First-principles data

CeSi5 (space group Immm) by r2SCAN meta-GGA => CIELAB lightness L* 83, CIELAB red-green coordinate a* 1, CIELAB b* (+ yellow, − blue) 4, CIELAB chroma C* 4
Sr2Ag2RuO6 (space group C2/m) by r2SCAN meta-GGA => mean Ag Bader volume 27.4 Å³, mean Sr Bader volume 17.7 Å³, mean Ru Bader volume 9.5 Å³, mean O Bader volume 15.3 Å³
Mg8Ag2In (space group Imm2) by r2SCAN meta-GGA => shear modulus 21.6 GPa, E-modulus 56.6 GPa, Poisson's ratio (μ) 0.31, D_calc 3.76 g cm⁻³, modulus of hydrostatic compression 48.7 GPa, elastic anisotropy index Aᵁ 0.62
SrTi2As2O (space group P4/mmm) by r2SCAN meta-GGA => 2p-projected electron count per O site in the occupied bands 4.9, centre of gravity of the occupied O 2p states with respect to the Fermi energy -6.63 eV
MoNi2Au (space group P4/mmm) by r2SCAN meta-GGA => (ρλ)_max (worst transport axis) 10.2 ×10⁻¹⁶ Ω m²
SrAgAu (space group C2/m) by r2SCAN meta-GGA => N(E_F) including spin-orbit coupling 0.32 per eV per atom
Nb5Mo4Fe (space group P4/mmm) by r2SCAN meta-GGA => elastic constant C11 363 GPa, elastic constant C12 132 GPa, elastic constant C13 133 GPa, elastic constant C33 366 GPa, elastic constant C44 49.9 GPa, elastic constant C66 55.6 GPa
Sr8InGa2 (space group Imm2) by r2SCAN meta-GGA => saturation magnetization 0.027 T, DOS spin polarization at E_F 96 %
ZnPtF6 (space group R-3) by HSE06 hybrid DFT => theoretical VBM–CBM gap 4.37 eV
BaAg2SnTe3Se (space group P1) by HSE06 hybrid DFT => theoretical VBM–CBM gap 0.66 eV
Mg2Pd3 (space group P4/mmm) by r2SCAN meta-GGA => heat of formation -0.59 eV/atom
Y3PdSn3Ge2 (space group P-62m) by r2SCAN meta-GGA => V_zz(Sn) -12.7 ×10²¹ V/m², tin electric field gradient (EFG) asymmetry parameter 0.36, V_zz(Ge) -12.1 ×10²¹ V/m², germanium electric field gradient (EFG) asymmetry parameter 0.00, Ge quadrupolar coupling magnitude 57.2 MHz, highest nuclear quadrupole resonance frequency of germanium 9.54 MHz
Nd5Sb3 (space group P63/mcm) by r2SCAN+rVV10 => interband contribution to ε_2 at 3 eV 13, interband contribution to ε_2 at 5 eV 11
RbTbSe2 (space group R-3m) by r2SCAN+rVV10 => splitting of the top two valence bands 0.00 eV
Zr2FeCu (space group P4/mmm) by r2SCAN meta-GGA => heat of formation -0.09 eV/atom
UHSe (space group P-6m2) by r2SCAN meta-GGA => d_NN(U–H) 2.30 angstrom, d_NN(U–Se) 3.04 angstrom
CsRbNaAs (space group P63mc) by r2SCAN+rVV10 => electron effective mass in the ab plane 0.16 m0, electron m* (∥ c) 0.22 m0
Bi4MgO8 (space group P-1) by r2SCAN shifted to the HSE06 gap => refractive index extrapolated to infinite wavelength 2.45, high-frequency dielectric constant 6.02, n(589 nm) 2.95, birefringence Δn at long wavelengths 0.162, refractive-index anisotropy at 589 nm 0.501, threshold energy for direct absorption of 1 per micrometer 1.89 eV
AcVAsO6 (space group P312) by r2SCAN+U => electron effective mass m* 11.00 m0
Pd6Cu2Zn (space group C2/m) by r2SCAN meta-GGA => 4d-projected electron count per Pd site in the occupied bands 9.4, centre of gravity of the occupied Pd 4d states with respect to the Fermi energy -2.56 eV, 3d-projected electron count per Cu site in the occupied bands 9.8, centre of gravity of the occupied Cu 3d states with respect to the Fermi energy -2.06 eV, 3d-projected electron count per Zn site in the occupied bands 10, centre of gravity of the occupied Zn 3d states with respect to the Fermi energy -6.95 eV
K2NaVOF5 (space group I4mm) by r2SCAN+U shifted to the HSE06 gap => refractive index extrapolated to infinite wavelength 1.52, high-frequency dielectric constant 2.32, n(589 nm) 1.54, birefringence Δn at long wavelengths 0.162, refractive-index anisotropy at 589 nm 0.176, Abbe number 55
VNi2Rh6 (space group C2/m) by r2SCAN meta-GGA => elastic constant C46 1.4 GPa
C4H10CuN12 (space group P21/c) by r2SCAN+rVV10 => heat of formation 0.09 eV/atom
Pr2MoC2 (space group P42/mnm) by r2SCAN meta-GGA => mean Pr Bader volume 21.4 Å³, mean Mo Bader volume 17.6 Å³, mean C Bader volume 14.7 Å³
LaSbF8 (space group P21/m) by r2SCAN meta-GGA => bulk-to-shear modulus ratio 2.30, longitudinal wave speed c_L 3.37 km/s, S-wave velocity V_S 1.77 km/s, average sound velocity 1.98 km/s, Debye temperature (Θ_D) 237 K, κ_min 0.62 W/(m K)
In (space group Cmce) by r2SCAN meta-GGA => mean In Bader volume 28.9 Å³
Cs2Zr(PO4)2 (space group P-3m1) by r2SCAN shifted to the HSE06 gap => refractive index extrapolated to infinite wavelength 1.62, high-frequency dielectric constant 2.62, n(589 nm) 1.64, birefringence Δn at long wavelengths 0.016, refractive-index anisotropy at 589 nm 0.017, Abbe number 52
Mg2Ag6Zn (space group P42/mnm) by r2SCAN meta-GGA => CIELAB lightness L* 90, CIELAB red-green coordinate a* 7, CIELAB b* (+ yellow, − blue) 10, CIELAB chroma C* 12
RbZn(HSeO3)2Br (space group P2/c) by r2SCAN meta-GGA => band gap pressure coefficient -13.2 meV/GPa, theoretical dE_g/d ln V 0.32 eV, theoretical direct band gap deformation potential ∂E_g,dir/∂ln V 0.16 eV, modulus of hydrostatic compression 23.9 GPa
KNi2Se3 (space group R-3m) by r2SCAN meta-GGA => effective mass of holes in the a–b plane 1.4 m0, hole mass parallel to the c-axis 2.4 m0
Ba2AgAl3Ge4 (space group P-4m2) by r2SCAN meta-GGA => D_calc 5.49 g cm⁻³
C8H12N6O3 (space group P-1) by r2SCAN+rVV10 => mean net atomic charge of C from Bader analysis 0.92 e, mean net atomic charge of H from Bader analysis 0.34 e, mean net atomic charge of O from Bader analysis -1.23 e, mean net atomic charge of N from Bader analysis -1.30 e